Computed values

According to PBEsol, the WRb2Br6(111) surface (Fm-3m) (17.9 Å thick film) has a surface energy of 0.08 J/m^2.
At the PBEsol level, the (010) surface of CuZn3Ga (Cmcm) (23.0 Å film) shows a surface energy of 1.13 J/m^2.
According to PET-OMat-S (machine-learned potential), the Ni8Sb(110) surface (I4/mmm) (10.6 Å thick film) has a surface energy of 2.44 J/m^2.
According to HSE06, the MoZrSi(010) surface (Pnma) (5.2 Å thick film) (remark: doubtful: it includes the strain energy of another functional's geometry) has a surface energy of 2.80 J/m^2.
At the MEAM (force field) level, the Ni3Co8Fe(10-10) surface (P-31m) (7.4 Å thick film) shows a surface energy of 2.11 J/m^2.
At the r²SCAN level, the ordered PbS0.25Se0.75(010) surface (C2/m) (8.6 Å thick film) shows a surface energy of 0.30 J/m^2.
According to LDA, the (101) surface of BaCo2N2 (I4/mcm) (10.0 Å film) (remark: doubtful: it includes the strain energy of another functional's geometry) has a surface energy of 1.34 J/m^2.
At the r²SCAN level, the V3Ti2C4(001) surface (C2/m) (19.0 Å thick film) shows a surface energy of 2.40 J/m^2.
According to PBEsol+D3(BJ), the ordered InP0.75As0.25(11-20) surface (R3m) (10.5 Å thick film) (remark: doubtful: it includes the strain energy of another functional's geometry) has a surface energy of 0.90 J/m^2.
At the WC level, the RuRb2Cl5Br(100) surface (I4mm) (14.1 Å thick film) (remark: doubtful: it includes the strain energy of another functional's geometry) shows a surface energy of 0.15 J/m^2.
At the PET-OMat-S (machine-learned potential) level, the InAgRbCl6(100) surface (C2) (6.9 Å thick film) shows a surface energy of 0.08 J/m^2.
At the BEEF-vdW level, the InHgPSe(11-20) surface (R3m) (10.5 Å thick film) (remark: doubtful: it includes the strain energy of another functional's geometry) shows a surface energy of 0.38 J/m^2.
At the BLYP level, the (10-10) surface of La3Pd2CuAl3 (P-62m) (12.5 Å film) (remark: doubtful: it includes the strain energy of another functional's geometry) shows a surface energy of 0.86 J/m^2.
At the r²SCAN+SOC level, the SnAu2Ba2(100) surface (Immm) (9.5 Å thick film) (remark: doubtful: it includes the strain energy of another functional's geometry) shows a surface energy of 0.58 J/m^2.
At the r²SCAN+SOC level, the (10-10) surface of Pd6Ge2Sb (P-62m) (18.5 Å film) (remark: doubtful: it includes the strain energy of another functional's geometry) shows a surface energy of 1.34 J/m^2.
At the HSE06 level, the In3NiPd(11-20) surface (P-3m1) (6.7 Å thick film) (remark: doubtful: it includes the strain energy of another functional's geometry) shows a surface energy of 0.97 J/m^2.
At the SevenNet-l3i5 (machine-learned potential) level, the Cu2Ag7(10-11) surface (P-3m1) (9.7 Å thick film) shows a surface energy of 0.84 J/m^2.
According to HSE06, the (001) surface of Ni8SnAs2 (P-1) (12.0 Å film) (remark: doubtful: it includes the strain energy of another functional's geometry) has a surface energy of 1.68 J/m^2.
According to r²SCAN, the (110) surface of Hf2NbCN2 (I4mm) (6.7 Å film) has a surface energy of 1.64 J/m^2.
At the r²SCAN+rVV10 level, the GaNi4Ta(010) surface (C2/m) (15.5 Å thick film) (remark: doubtful: it includes the strain energy of another functional's geometry) shows a surface energy of 2.89 J/m^2.
At the r²SCAN+rVV10 level, the Al4CuAg(11-20) surface (P3m1) (4.2 Å thick film) (remark: doubtful: the cells may differ in a second way, such as a distortion that only some of them made, so their differences needn't come from the stated change) shows a surface energy of 1.26 J/m^2.
According to PBEsol+D3(BJ)-ATM, the U2SbN2(100) surface (I4/mmm) (3.8 Å thick film) has a surface energy of 1.89 J/m^2.
At the PBEsol level, the Pt2CoFe(110) surface (Pmmm) (6.5 Å thick film) shows a surface energy of 2.05 J/m^2.
At the r²SCAN level, the (110) surface of Sc2FeAg (P4/mmm) (8.8 Å film) (remark: doubtful) shows a surface energy of 1.66 J/m^2.
At the SevenNet-0 (machine-learned potential) level, the SnIn2Ti5(100) surface (I4/mmm) (4.1 Å thick film) shows a surface energy of 1.37 J/m^2.
According to EAM (force field), the PtCo4Fe(10-10) surface (P6/mmm) (13.8 Å thick film) has a surface energy of 2.30 J/m^2.
According to PBEsol, the Al2Ga3P2Sb3(11-20) surface (R3m) (6.2 Å thick film) has a surface energy of 0.63 J/m^2.
At the HSE06 level, the rutile MgF2(110) surface (13.1 Å thick film) shows a surface energy of 0.64 J/m^2.
According to LDA, the IrNaK2H6(110) surface (Fm-3m) (11.3 Å thick film) (remark: doubtful: it includes the strain energy of another functional's geometry) has a surface energy of 0.51 J/m^2.
At the HSE06 level, the Cd2EuSb2(0001) surface (P-3m1) (14.9 Å thick film) (remark: doubtful: it includes the strain energy of another functional's geometry) shows a surface energy of 0.36 J/m^2.
At the MACE-MPA-0 (machine-learned potential) level, the ZnNiRhHf(100) surface (I-4m2) (4.0 Å thick film) shows a surface energy of 1.56 J/m^2.
At the vdW-DF-cx level, the (11-20) surface of NbRuGe (P-6m2) (10.6 Å film) (remark: doubtful: it includes the strain energy of another functional's geometry) shows a surface energy of 2.65 J/m^2.